Q: What does DFT-LDA give for N3 Ta2 W1 [P-62m, No. 189] (remark: doubtful: it includes the strain energy of another functional's geometry)?
A: The ΔHf is -1.30 eV/atom.

Q: What does HSE03 give for rock-salt PbSe [Fm-3m]?
A: The calculated electronic band gap is 0.70 eV.
In the lab, it shows a band gap of 0.26 eV (NaCl type, at L).